Simulation summary

crystal & space group & case & method & remark & result \\
\hline
the gas-phase dissociation AlMe3(PH3) → AlMe2(PH3) + CH3 & - & - & PBE0-D3(BJ)//ωB97X-D3(BJ) & not checked against measurements & bond dissociation energy at 0 K 3.35 eV \\
free pair of neutral vanadium and platinum atoms & - & lowest unrestricted SCF solution located & scalar-relativistic Hartree-Fock & unlike r2SCAN's & N↑ − N↓ at 0.5 Å separation 5 \\
SiClF2 adsorbed on Si-terminated Mo3Si(110) & - & - & rev-vdW-DF2 & - & adsorbate net charge from Bader charge analysis -0.44 e; adsorbate-induced work function change, one adsorbate per 1.35 nm² 0.58 eV; highest harmonic wavenumber of the adsorbate 834 cm^-1 \\
gaseous tetrakis(ethylmethylamido)hafnium (Hf(NEtMe)4) & - & N atom (bonded to 2 C and Hf; one of 4 alike), free gas-phase molecule & r²SCAN ΔSCF on r²SCAN+rVV10 geometries & its lab check passed, but lacked some of these elements & N 1s ionization potential (IP, relative to vacuum, aligned to one experimental line) 402.76 eV; N 1s XPS peak shift in binding energy, referenced to N with 3 bonded H neighbours in NH$_3$ vapour -2.76 eV; initial-state contribution to the N 1s core-level shift relative to N bonded to 3 H in gas-phase NH$_3$ -0.43 eV; N 1s BE shift due to final-state effects, referenced to N with 3 bonded H neighbors in NH$_3$ vapor -2.33 eV \\
gaseous GaMe(OH2) & - & name: aqua(methyl)gallium & CCSD(T)//ωB97X-D3(BJ) & not checked against measurements & first vertical ionization energy 7.38 eV; adiabatic IP 7.04 eV \\
reaction 2 NH* → NH2* + N* on N/Ti-terminated TiN(100) & - & - & optB88-vdW//rev-vdW-DF2 & the same calculation in rev-vdW-DF2 missed its lab check & activation energy E$_a$ (reference: reactants adsorbed separately) 1.26 eV \\
amorphous In2O3 & - & In atom (bonded to 5 O at 2.02 to 2.23 Å), defect-free, quenched sample 4 & r2SCAN & such values missed their lab check, which had only other elements; a learned potential made the glass & nuclear quadrupole interaction constant C_Q(¹¹⁵In) -239 MHz; electric field gradient asymmetry parameter 0.73 \\
AlHI$_2$ adsorbed on the Al/Sc termination of Al$_3$Sc(111) & - & - & detailed balance with unit sticking on RPBE//rev-vdW-DF2 & the same calculation in rev-vdW-DF2 missed its lab check on binding energies; some starts fell apart, so it may be short-lived & desorption rate constant at 200 °C, log10(k/s⁻¹) 4.4; desorption rate constant at 300 °C, log10(k/s⁻¹) 6.5; desorption rate constant at 400 °C, log10(k/s⁻¹) 8.0 \\
7 at.% F-doped silica glass (SiOF) modeled as Si$_{36}$F$_8$O$_{68}$ & - & one Cl2 molecule & transition-state theory on r²SCAN on r²SCAN+rVV10 geometries & not checked against measurements; the glass is a bond-switching model; may hold only below about 10^4 Pa; uncertain by an order of magnitude or more; a real film may be far more permeable & lg P at 25 °C (permeability P in mol/(m·s·Pa), dilute permeant, median over 5 cells) -40.4 \\
reaction Al(CH3)3(g) + RuO4(g) + 9/2 H2(g) → RuAl(s) + C2H6(g) + CH4(g) + 4 H2O(g) & - & - & ωB97M-V with measured sublimation enthalpies and rev-vdW-DF2's formation energy of the solid & this method missed its lab check & enthalpy of reaction at 298 K -11.96 eV \\
gaseous GaMe(O2CH) & - & name: (formato)(methyl)gallium & ωB97M-V//ωB97X-D3(BJ) & - & Ga 4s character of the excess-electron orbital in the relaxed anion 33 %; Ga 4p character of the excess-electron orbital in the relaxed anion 31 %; C 2p character of the excess-electron orbital in the relaxed anion 22 %; share of the attached electron's orbital in the relaxed anion not accounted for by the isolated atoms' occupied shells 4 %; root-mean-square orbital radius r$_{rms}$ of the excess electron (relaxed anion) 2.0 Å \\
reduced-density amorphous InGaZnO$_4$ (ρ = 5.53 g cm⁻³) & - & O atom (neighbours Ga at 1.84 Å (which has 4 O), Zn at 1.98 Å (4 O), In at 2.17 Å (5 O), Ga at 2.27 Å (5 O)), pristine structure from quench run 1, 1 eV line broadening, absolute energy scale set by the measured peak of ZnO & r²SCAN with half a core hole & not checked against measurements; a learned potential made the glass & σ$_{peak}$ (O K-edge absorption, 1st of 3 peaks) 1.36 Mb; O K-edge XAS peak cross-section (peak 2 of 3) 0.72 Mb; O K-edge XANES peak cross-section (peak 3 of 3) 0.76 Mb \\
amorphous In-Ga oxide (In:Ga = 1:2) & - & O atom (bonded to 2 In and 1 Ga at 1.79 to 2.14 Å), defect-free, quenched sample 2 & r2SCAN & such values missed their lab check; a learned potential made the glass & C_Q (e²qQ/h) of ¹⁷O 4.74 MHz; electric field gradient asymmetry parameter 0.28 \\
monoclinic Ga$_2$O$_3$ & - & Cu$_{Ga}$ center, octahedral Ga site, neutral, 2 unpaired electrons, 1e20 defects/cm³, 300 K, relaxation-time approximation & PBEsol (partly with r²SCAN force constants) + T-matrix and Boltzmann transport & the same calculation in r2SCAN missed its lab check; leaves out scattering by the defect's spin or reorientation & 50% accumulation frequency of the lattice thermal conductivity 2.2 THz; phonon mean-free-path threshold below which 50% of heat conduction occurs 74 nm \\
pristine (001) facet of C54-type TiSi$_2$ & - & Cl atom (bonded to Ti of the surface) of reacted MoO2Cl2 (split into ClMoO2 (on Si and Ti) and Cl (on Ti)), adsorption density 0.64 nm⁻² & r²SCAN on r²SCAN+rVV10 geometries & the thin slab distorts; the surface is metastable, as it has a lower form; other products may be lower & Bader atomic charge q(Cl) in the electronic ground state -0.65 e; Bader charge on core-ionised Cl, counting the hole's positive charge -0.02 e; gain in QTAIM electron population of the adsorbate due to the core hole (exaggerates the charge transfer) 0.45 \\
conversion of BH$_2$N(C(CH$_3$)(NCH(CH$_3$)$_2$))(CH(CH$_3$)$_2$) adsorbed on Co(0001) into surface-bound BHN(C(CH$_3$)(NCH(CH$_3$)$_2$))(CH(CH$_3$)$_2$) and one hydrogen adatom & - & - & harmonic transition-state theory on optB88-vdW//rev-vdW-DF2 & the same calculation in rev-vdW-DF2 missed its lab check on barriers & log10 of the forward rate constant in s⁻¹ at 200 °C 8.0; log10 of the forward rate constant in s⁻¹ at 300 °C 8.8; log10 of the forward rate constant in s⁻¹ at 400 °C 9.3; log10 of the reverse rate constant in s⁻¹ at 300 °C, per site at unit coverages 7.5; log10 of the reaction probability per gas-surface collision at 300 °C 0.0 \\
zinc-blende Si$_{0.5}$Ge$_{0.5}$ & - & V$_{Ge}$-V$_{Si}$ pair, an ordered alloy, charge +1, spin 1/2, about Cs symmetry, nucleus: Si with 4 Ge at 2.40 Å, 11.74 Å from the atom with the most spin & HSE06 & - & Voronoi spin population of the atom 0.007 electrons; spin-up minus spin-down s occupation in the atom's PAW sphere 0.001 electrons; N$_p$↑ − N$_p$↓ in the atom's PAW sphere 0.002 electrons \\
dissociation of adsorbed SiCl$_3$F into SiCl$_3$* and F* on Si-terminated Mo$_5$Si$_3$(110) & - & - & r²SCAN+rVV10//rev-vdW-DF2 & the same calculation in rev-vdW-DF2 missed its lab check & activation energy from the adsorbed reactant 0.91 eV; TS energy vs. gas-phase reactant 0.50 eV \\
niobium adatom on ruthenium (0001) & - & - & r²SCAN+rVV10 & this method missed its lab check on barriers; the program warned about an electronic state & E$_d$ (hopping, easiest direction) 0.521 eV \\
TiO$_2$ (rutile) & - & (001)-oriented film strained by 50% of its lattice mismatch with SnO$_2$, I$\bar{4}$ phase & r²SCAN+rVV10 & not checked against measurements; its symmetry isn't settled & energy cost of straining the stress-free cell 21.8 meV per formula unit; average biaxial stress (+ tensile, − compressive) 5.8 GPa; applied biaxial strain (positive for tension) 1.78 % \\
non-crystalline In-Zn oxide of metal composition In:Zn = 2:1 & - & O atom (bonded to 3 In and 1 Zn; to 2 In and 1 Zn without the defect; 2.97 Å from the defect) at an O vacancy holding one H (charge -1; as H on metal; the missing O was bonded to 3 In; nearest metals In at 1.5 Å, In at 2.1 Å, In at 2.4 Å, Zn at 2.4 Å and In at 3.6 Å) & LAK on r²SCAN geometries & such values missed their lab check; a learned potential made the glass; it may ionize in a larger cell; metals trap two of the electrons, and in HSE06 such forms are almost never as stable as charge +1; includes a lasting rearrangement of the glass & C_Q (e²qQ/h) of ¹⁷O -1.50 MHz \\
gaseous YH2 & - & name: yttrium dihydride & CCSD(T)//ωB97X-D3(BJ) & not checked against measurements; spin-contaminated & vertical EA 0.98 eV; adiabatic electron affinity (EA_a) 1.05 eV; first VDE of the corresponding monoanion 1.06 eV \\
gas-phase reaction Si(iBu)(NMe2)3 → SiH(NMe2)3 + Me2C=CH2 & - & - & ωB97M(2)//PBE0-D3(BJ) & not checked against measurements & enthalpy of activation at 298 K (one step) 314.3 kJ mol⁻¹ \\
formation of [Zn(NH$_3$)(H$_2$O)$_5$]²⁺ from [Zn(H$_2$O)$_6$]²⁺ and NH$_3$ in aqueous solution with release of H$_2$O & - & - & r²SCAN-D4/SMD//B3LYP-D4 with 12 explicit outer waters & the same calculation in ωB97M-V/SMD missed its lab check; the method's mean absolute error on like measurements is 1.9 log units & log10 K$_{assoc}$ at T = 25 °C 4.9 \\
Rh2Si & Pnma & Cl replacing Rh, Rh 4c site with nearest-neighbor Si at 2.39 Å & r2SCAN & not checked against measurements & relative formation energy of Cl (most stable site = 0) under extreme Rh-rich conditions, at which a native defect forms at no energy cost 2.93 eV; relative formation energy of Cl (most stable site = 0) under extreme Si-rich conditions, at which a native defect forms at no energy cost 0.61 eV; E$_f$ − E$_f$,min for Cl sites at mid-range chemical potentials 0.83 eV \\
Cl-exchanged OH,H-co-terminated Si(100)-(2×1) (one OH and one H per dimer, every OH on the same side of the row) with 3.4 OH per nm² converted to Cl & - & A = 1.18 nm² per surface cell & HSE06//r²SCAN+rVV10 & r2SCAN+rVV10 missed its lab check on level shifts & ΔE$_{vac}$ vs. the unmodified surface (referenced to the potential deep in the slab) 0.97 eV \\
V_O at the 180° (100) domain wall in orthorhombic Pca2_1 Hf$_{0.5}$Zr$_{0.5}$O$_2$ & - & with the tetragonal pattern reversed and the polar layers in register, cations ordered in planes that alternate along c, charge +2, defect at (0.25, 0.75, 0.25) of the non-polar parent's cell, 3-fold O site, one defect per 51 Å² of wall, wall moving with oxygen crossing the cation plane & r²SCAN on r²SCAN+rVV10 geometries & not checked against measurements; the wall slides freely from some places; the top may be too high, as the path runs back on itself; a well on the path isn't counted; uncorrected for its images' field, which can attract the wall & overall barrier to wall passage through the defect, lower-barrier direction 1.259 eV; overall DW propagation barrier across the defect site (harder direction) 1.332 eV \\
the gas-phase reaction HfCl4 + SiF(OSiH3)3 → HfCl3F + SiCl(OSiH3)3 & - & second reactant: a molecular model of a fluoride; surface modeled: silica & CCSD(T)//ωB97X-D3(BJ) & not checked against measurements & ΔH$_{rxn}$ at 298 K 34.0 kJ mol⁻¹ \\
cubic rocksalt (B1) AlN with 25% indium substitution on the cation sublattice & - & σ = 0, single SQS configuration, Al$_{36}$In$_{12}$N$_{48}$ & LDA & the same calculation in HSE06 missed its lab check & theoretical electronic band gap (counting any defect levels) 3.0 eV \\
Pca2_1 HfO$_2$ (111) slab in vacuum (5 cation layers) & - & polarized along c, with F⁻ and H⁺ adsorbed on the positive and negative surfaces respectively, each at a coverage of 1 per 45 Å² & r²SCAN+rVV10 & not checked against measurements & mean length of the bonds from OH to its 2 coordinating metal ions at the negative polar termination 2.19 Å; mean q$_{Bader}$ of OH bound to 2 cations (P− surface) -0.70 e \\
H interstitial close to the Si(001)/Si$_3$N$_4$ interface & - & 1.5 Å into the amorphous Si3N4 from interface 1, bonded to 1 N at charge +1, bonded to 1 Si at charge -1, Fermi level at the VBM of Si, against H2 molecules & HISS & one site in one model; not checked against measurements & E$_{form}$(q = +1) -0.59 eV; E$_{form}$(q = -1) 1.69 eV \\
bare Mo(110) & - & tetrakis(dimethylamido)hafnium adsorbed on a full inhibitor layer of 3-hexyne (bound by hexyne → C6H9* + ½ H2; 3.3 per nm²), 1.54 nm² cell & r²SCAN+rVV10 & not checked against measurements & adsorption energy for molecular (undissociated) adsorption, negative if favorable -0.76 eV \\